Calculated properties

1. α-cristobalite SiO2(101) surface with 4.9 single silanol groups per nm², band of the C-H stretch of CH bonded to two C and Ru (the higher in wavenumber of 2 such; one mode per cell) at the reacting site after the step Ru(chd)(CO)3 → Ru(chd)(CO)2* + CO (chd = 1,3-cyclohexadiene), cell area 1.6 nm²: PBEsol (remark: such values missed their lab check in r2SCAN+rVV10; the product may have lower forms) harmonic wavenumber 3107 cm-1